Formula, Symmetry, Case, Functional, Remark, Result
wurtzite Al0.75Sc0.25N with 8.33% Mg and 8.33% Hf on the cation sublattice, -, "fully relaxed, one Al28Sc12Hf4Mg4N48 SQS, uniform switching through the layered hexagonal (P6_3/mmc) structure", r²SCAN, not checked against measurements, "ΔEsw (switching barrier) 61.1 meV per formula unit; relative energy of the reversed state (initial state = 0, dopants not redistributed) 5.9 meV per formula unit; spontaneous polarization Ps (half the switched charge along c) 105.9 μC/cm2"
In-As bond oxidation in an aqueous medium with H2O2 as the oxidizing agent (InAs represented by an In(OH)2(H2O)-AsH2 cluster), -, "additional explicit waters: none, etchant: 1 mol/L, oxidation mechanism: stepwise", ωB97M-V/C-PCM//B3LYP-D4, "this method missed its lab check; the change with temperature is unreliable; B3LYP-D4 and ωB97M-V disagree, so the saddle may be misplaced; probably too high, as this functional overestimates saddles with a long O-O bond; the metal has fewer neighbors than in many solids, so may react far more easily than its film; the metal may hold too few waters; ωB97M-V's barriers on metals are below measured ones", log10(k_Eyring/s⁻¹) per bond at 80 °C with 1 mol/L etchant -7.9
unmodified copper (100), -, "ordered monolayer of the phosphonic acid C12H11O3P (R-PO(OH)2 → RPO3H* + ½ H2, R = biphenyl-4-yl), molecular coverage 3.94 nm⁻², 2 per periodic cell", BEEF-vdW on rev-vdW-DF2 geometries, this kind of calculation missed its lab check; such changes were mostly too negative, work function shift relative to the uncoated surface -1.18 eV
"(Ga, P) co-doped anatase TiO2 (1 Ga_Ti + 1 P_Ti in 16 f.u.)", -, "lowest-energy configuration found, zero stress", GGA-PBEsol, the same calculation in r2SCAN+rVV10 missed its lab check; the rutile cell can't hold a distortion that may lower it; these methods wrongly put other TiO2 phases below rutile, ΔE vs. rutile -56.7 meV per formula unit
Pt on Si's site near the interface of SiO2 on Si(001) (model 3), -, 3.4 Å into the Si from interface 1, r²SCAN, one site in one model; one charge is only metastable, "E(+1/0) − EV, with EV of Si -0.18 eV; E(-1/-2) − EV, with EV of Si 1.04 eV"
"NiCl2 + SiF2 → Ni(SiClF2)Cl (insertion, gas phase)", -, -, PBE0-D3(BJ)//ωB97X-D3(BJ), the same calculation in ωB97M-V missed its lab check on activation energies; spin-contaminated, H(TS) − H(separated reactants) at 298 K on the singlet (S = 0) surface 13.9 kJ/mol
non-crystalline La2Si2O7, -, "reaction La-O + H2S → La-SH + H-O of one molecule with one La-O bond, minimum over the sampled bonds of this type", r2SCAN on r2SCAN+rVV10 geometries, the same calculation in r2SCAN+rVV10 missed its lab check on reaction energies; a learned potential made the glass; the search is unsure in glasses with a metal; the attacked bond doesn't fully break, "reaction energy ΔE referenced to the isolated molecule and the bare glass, negative if favorable -0.77 eV"
La on Hf's site near the interface of monoclinic HfO2(001) on amorphous SiO2, -, "0.9 Å into the monoclinic HfO2 from interface 2, at a site bonded to 7 O, Fermi level at the VBM of monoclinic HfO2, against double hcp La and hcp Hf", HSE, one site in one model; a hybrid's energy for a metal is a doubtful reference; not checked against measurements, formation energy (q = +1) 1.19 eV; formation energy (q = 0) 2.71 eV; formation energy (q = -1) 4.17 eV
isolated Ge atom dissolved in sp²-bonded a-BN, -, "q = +1 e, Fermi level in mid-gap, arithmetic mean over the global-minimum sites of the cells", r2SCAN+rVV10 on r2SCAN geometries, not checked against measurements; the glass is a bond-switching model; the guest binds to a flaw of the glass in some cells; the glass settled further in some cells, solution energy with respect to elemental bulk Ge 0.73 eV; solution energy relative to an isolated Ge atom -3.33 eV
dissociation of adsorbed SiH3CH3 into adsorbed SiH2CH3 and adsorbed H on the Si-terminated (011) surface of PtSi (b < a < c setting) precovered with 15.8 Si per nm², -, in-plane cell area 1.58 nm², harmonic transition-state theory on r2SCAN+rVV10//rev-vdW-DF2, the same calculation in rev-vdW-DF2 missed its lab check on clean surfaces' barriers; the surface itself rearranges; the layer rearranges into a lower form than its reference; an adsorbed state may be short-lived; the search may have missed a lower arrangement of the layer, "log10 kb (s⁻¹ per site, unit coverages) at 300 °C -3.6"
non-crystalline In-Zn oxide of metal composition In:Zn = 5:1, -, "O atom (bonded to 1 In and 2 Zn at 1.92 to 2.08 Å), pristine, quenched model 7", LAK on r2SCAN geometries, "such values missed their lab check; a learned potential made the glass; the sign means little, as η is near 1", ¹⁷O quadrupolar coupling constant C_Q 3.91 MHz
ordered Hf0.5Zr0.5O2, Pc, "complex formed by an Al dopant on a Hf site and a F dopant on an O site, polar orthorhombic phase, Hf and Zr in alternate (001) planes, charge -1, spin 1/2, on the O site with 2 Hf and 1 Zr at a mean 2.11 Å, about C1 symmetry, nucleus: O with 2 Zr at 2.13 to 2.18 Å and 2 Hf at 2.13 to 2.29 Å, 2.18 Å from the atom with the most spin", r2SCAN on HSE06 geometries, -, ¹⁷O quadrupolar coupling constant CQ 1.01 MHz; Voronoi spin population of the atom 0.068 electrons
clean GaN(10-10) surface, -, "surface Ga atom (bonded to 3 N, and to O of the adsorbate; level with the adsorbate-free surface's top heavy atom; one of 2 alike) beside reacted HCOOH (split into CHO2 (on Ga) and H (on N)), 1.01 nm⁻² coverage", r2SCAN on r2SCAN+rVV10 geometries, other products may be lower, "ground-state partial charge on Ga from Bader analysis 1.67 e; Bader charge on Ga in the core-hole state, including the charge of the hole 2.00 e; spread of the Ga 2p3/2 initial-state shifts across like atoms (highest minus lowest) 0.08 eV"
aqueous cleavage of the Si-As bond of SiH2(OH)-AsH2 (a cluster model of arsenic-doped silicon) by HF2⁻ with NH4⁺, -, "with 3 extra waters treated explicitly, 1 mol L⁻¹ preassembled etchant, via an associative path other than the lowest path identified", PBE0-D3(BJ)/SMD//B3LYP-D4, this method missed its lab check, activation free energy at 25 °C (largest rise from the reactants or any earlier minimum) 62.8 kJ/mol
the reaction Ru(cymene)(chd)* → Ru(cyclo[CH2CHCHCHCHCH])(cymene)* + H* on Ru(10-15), -, "chd: 1,3-cyclohexadiene, cymene: p-cymene", RPBE//rev-vdW-DF2, "an adsorbate's ring lies on the surface, and has nearly left its metal", "ETS − EIS, with the adsorbed reactant as initial state 0.20 eV"
clean In0.5Ga0.5As(110) surface, -, "O atom (bonded to 2 H, and to Ga of the surface) of intact adsorbed H2O, 0.69 nm⁻² coverage", HSE06 ΔSCF on r2SCAN+rVV10 geometries, not checked against measurements; the alloy is an ordered stand-in, ΔEB(O 1s) relative to O bound to 2 H in H2O(g) -1.41 eV
an extra Ar atom in amorphous WN, -, "in one cell, at the highest saddle of the easiest endless path, with nearby atoms W 2.22, N 2.35, N 2.41, W 2.47, N 2.54 Å away, without zero-point energy", RPBE on rescaled r2SCAN geometries, "not checked against measurements; a most stable site has a host atom moved to another place, and a lower one may have been missed; for H in metallic glasses such barriers are mostly above the measured ones; a learned potential made the glass", energy barrier to diffusion E_diff 4.45 eV
amorphous Ni72Al18O10, -, "melt-quenched, begun with parallel moments", GGA-PBEsol, "its elements have begun to separate, so it may depend on the cell's size; a learned potential made the glass", typical distance from each O atom to its closest O neighbor 2.58 Å; characteristic distance from O to its nearest Al neighbour 1.81 Å; characteristic distance from O to its nearest Ni neighbour 2.01 Å; typical distance from each Al atom to its closest Al neighbor 2.97 Å; characteristic distance from Al to its nearest Ni neighbour 2.37 Å; typical distance from each Ni atom to its closest Ni neighbor 2.33 Å
"hydroxylated α-cristobalite SiO2(101) (single silanols, 4.9 OH/nm²)", -, "band of the Mo-S stretch of SH bonded to Mo (mixed with the Mo-Cl stretch of Cl bonded to Mo; one mode per cell) at the reacting site after the step O-MoCl4* + H2S → O-MoCl3(SH)* + HCl (earlier: MoCl5 binds at O-H and loses Cl as HCl), in-plane cell area of 1.6 nm²", rev-vdW-DF2, such values missed their lab check in r2SCAN+rVV10; the product may have lower forms, harmonic frequency ω 416 cm⁻¹
gas-phase ligand-exchange reaction SiH2ClCH2CH3 + Zn(C2H5)2 → SiH2(CH2CH3)2 + Zn(C2H5)Cl, -, -, PBE0-D3(BJ)//ωB97X-D3(BJ), not checked against measurements, H(TS) − H(separated reactants) at 298 K on the singlet (S = 0) surface 81.8 kJ/mol
bixbyite indium sesquioxide, -, "complex formed by a C dopant on an O site and a W dopant on an In site, charge +3, on the In site with 6 O at 2.13 to 2.23 Å, atom: O with 1 C at 1.53 Å, 1 W at 2.01 Å and 1 In at 2.47 Å, 1.5 Å from the defect", HSE06 ΔSCF on r2SCAN geometries, such values missed their lab check, O 1s core-level shift relative to the perfect crystal 3.08 eV
(OH + H)/Ge(100)-(2×1) with one pair on every dimer and all pairs oriented alike along the row, -, "band of the bend of OH bonded to Ge and Hf (the lower in wavenumber of 2 such; one mode per cell) at the reacting site after the step O-H* + HfCl4 → O-HfCl3* + HCl, in-plane cell area of 1.3 nm²", r2SCAN+rVV10, not checked against measurements; the product may have lower forms, IIR per cell (E ⊥ surface) 1.3 km/mol
TiC, Fm-3m, "K on Ti's site, rich limits set by the pure elements or spontaneous vacancies, ignoring other compounds", optB86b-vdW on r2SCAN geometries, not checked against measurements, "K impurity formation energy in the Ti-rich limit, referenced to bulk K 10.27 eV; K impurity formation energy in the C-rich limit, referenced to bulk K 9.41 eV"
Si–N bond-breaking reaction between HF2⁻ and a cluster mimicking silicon nitride (Si(NH2)2(OH)-NHSiH3) under aqueous conditions, -, "associative pathway, 6 additional explicit waters, etchant concentration 1 mol/L", r2SCAN-D4/SMD//B3LYP-D4, "this method missed its lab check; probably overstates the barrier, as another protonated group would leave first; a lower path may exist; ωB97M-V's Si-N barriers are far below those from measured etch rates", activation free energy at 25 °C (largest rise from the reactants or any earlier minimum) 51.4 kJ/mol; log10(k_Eyring/s⁻¹) per bond at 25 °C with 1 mol/L etchant 3.8